Calculated properties

1. amorphous SiO2 (OH/Si = 1/6, modeled as Si36O75H6), one Cl2 molecule, at one supercell's bottleneck, with a closest Cl–H contact of 2.31 Å and its centre 0.73 Å from the nearest atom of the empty host: r2SCAN+rVV10 (remark: the glass is a bond-switching model) jump length across the barrier 2.0 Å, largest net host-atom displacement for the hop across the barrier 0.5 Å, Em of that single hop from its higher-energy site (coarser settings) 0.15 eV, single-jump Ea from the more stable side (coarser settings) 0.28 eV
2. amorphous phase of SnO2, one triplet O2 molecule, at one cell's bottleneck, in a ring of 5 Sn and 5 O atoms, centred 1.66 Å from the nearest atom of the undisturbed glass, closest contact O to O 2.20 Å: r2SCAN+rVV10 (remark: a learned potential made the glass; bonds of the glass change; the search can miss sites where the gas takes an electron or reacts; one of the path's saddles is unconfirmed, so the barrier may be too low) jump length across the barrier 4.7 Å, largest net host-atom displacement for the hop across the barrier 1.4 Å
3. amorphous TiSi2O6, one CH4 molecule, at one cell's bottleneck, in a ring of 2 Ti, 5 Si and 7 O atoms, centred 1.8 Å from the nearest atom of the undisturbed glass, closest contact H to O 1.99 Å: r2SCAN+rVV10 (remark: a learned potential made the glass; bonds of the glass change; a lower path may be missing) jump length across the barrier 3.9 Å, largest net host-atom displacement for the hop across the barrier 1.3 Å, Em of that single hop from its higher-energy site (coarser settings) 0.20 eV, single-jump Ea from the more stable side (coarser settings) 1.66 eV
4. amorphous phase of GeS2, one triplet O2 molecule, at one supercell's bottleneck, with a closest O–S contact of 2.88 Å and its centre 2.42 Å from the nearest atom of the empty host: r2SCAN+rVV10 (remark: a learned potential made the glass; the search can miss sites where the gas takes an electron or reacts; one of the path's saddles is unconfirmed, so the barrier may be too low) jump length across the barrier 4.9 Å, largest net host-atom displacement for the hop across the barrier 0.6 Å, Em of that single hop from its higher-energy site (coarser settings) 0.07 eV, single-jump Ea from the more stable side (coarser settings) 0.47 eV
5. amorphous phase of Al2SiO5, one Kr atom, at one cell's bottleneck, in a ring of 4 Al, 2 Si and 6 O atoms, centred 1.93 Å from the nearest atom of the undisturbed glass, closest contact Kr to O 2.62 Å: r2SCAN+rVV10 (remark: a learned potential made the glass; bonds of the glass change; one of the path's saddles is unconfirmed, so the barrier may be too low) jump length across the barrier 5.8 Å, largest net host-atom displacement for the hop across the barrier 0.4 Å, Em of that single hop from its higher-energy site (coarser settings) 1.93 eV, single-jump Ea from the more stable side (coarser settings) 1.98 eV